[DFT (r2SCAN)] PdW2Ta (P4_2/mmc): net magnetization = 0.00 μB/atom
[DFT (r2SCAN)] Hf2NS (P6_3/mmc): net magnetization = 0.00 μB/atom
[DFT (r2SCAN)] ordered In1.5Ga0.5O3 (R-3): net magnetization = 0.00 μB/atom
[DFT (r2SCAN)] Si4O7Te (P-3): net magnetization = 0.00 μB/atom
[DFT (r2SCAN)] TiGeO4 (I-4m2): net magnetization = 0.00 μB/atom
[r2SCAN+rVV10] InPtK (P2_1/c): net magnetization = 0.00 μB/atom
[DFT (r2SCAN)] ThZn2Rb2SeS4 (Cmcm): net magnetization = 0.00 μB/atom
[DFT (r2SCAN)] NaBC7 (P2/m): net magnetization = 0.00 μB/atom
[r2SCAN+rVV10] MoGaTe2S (R3m): net magnetization = 0.00 μB/atom
[DFT (r2SCAN)] BeAu (P2_13): net magnetization = 0.00 μB/atom
[r2SCAN+rVV10] W2ZrSrBa2O5N4 (Cc): net magnetization = 0.00 μB/atom
[r2SCAN+rVV10] Mo3InSeS2 (Pm): net magnetization = 0.00 μB/atom
[DFT (r2SCAN)] rock salt LaSb (Fm-3m): net magnetization = 0.00 μB/atom
[hybrid DFT (HSE06)] Ta4Cd3HgO14 (R-3m): net magnetization = 0.00 μB/atom
[DFT (r2SCAN)] Zn3V4Li (C2/m): net magnetization = 0.00 μB/atom
[r2SCAN+rVV10] HfBeTe (Cmcm): net magnetization = 0.00 μB/atom
[DFT (r2SCAN)] CaMgGa4Te8 (P-4): net magnetization = 0.00 μB/atom
[HSE06+D3] GaBe2CuTe4 (Pc): net magnetization = 0.00 μB/atom
[r2SCAN+rVV10] PdAg2Cl4 (Pbca): net magnetization = 0.00 μB/atom
[DFT (r2SCAN)] Ta2MgSrBa2O9 (P-3m1): net magnetization = 0.00 μB/atom
[DFT (r2SCAN)] Mn2Co2PtSb2 (P-4m2): net magnetization = 1.52 μB/atom
[r2SCAN+rVV10] N3H12CsSn4Cl12 (I23): net magnetization = 0.00 μB/atom
[DFT (r2SCAN)] Ni16Ca6Ge7 (Fm-3m) (remark: the magnetic order is undecided): net magnetization = 0.07 μB/atom
[DFT (r2SCAN)] Bi7Cu11Sb5S23 (Pm): net magnetization = 0.00 μB/atom
[hybrid DFT (HSE06)] CdBeGe2P4 (I-4): net magnetization = 0.00 μB/atom
[DFT (r2SCAN)] TaSi2P2SeS (Pnma): net magnetization = 0.00 μB/atom
[DFT (r2SCAN)] Nb11RuBi4O36 (P-1): net magnetization = 0.00 μB/atom
[r2SCAN+rVV10] NaKSi2O5 (P-1): net magnetization = 0.00 μB/atom
[r2SCAN+U] Ir2Ni29O32 (R-3m): net magnetization = 0.03 μB/atom
[DFT (r2SCAN)] InSn2I5 (Cmcm): net magnetization = 0.00 μB/atom
[r2SCAN+U+rVV10] TaCuO3 (R-3): net magnetization = 0.00 μB/atom
[DFT (r2SCAN)] Fe4SiSb2 (I4/mcm): net magnetization = 1.24 μB/atom